Calculated properties

TASK gives a two-dimensional structure of ordered Hf$_{0.4}$Zr$_{0.6}$Se$_2$ (space group C2/m, monoclinic) (2-layer-thick film) an ionization potential (IP) of 6.02 eV.
DFT-PBEsol gives the W$_{\mathrm{Pt}}$ defect in L12 VPt$_3$ (1 in every 24 substituted) (remark: doubtful) a net spin magnetization integrated over the cell of 8.98 μB.